With rev-vdW-DF2, we obtain for cyclo[CCH2CH2CHCHCH2CH2CH] adsorbed on Ir(111) precovered with 5.0 O per nm² (1.61 nm² cell) (remark: this method missed its lab check on clean surfaces; the clean surface's cell may differ in width) a change in adsorption energy from the clean surface (positive if weaker) of 0.23 eV.